Computed values

ordered InGa0.5Al0.5O3 (P-6m2) was studied in DFT-PBEsol, where its total (electronic + ionic) dielectric constant equals 11.4.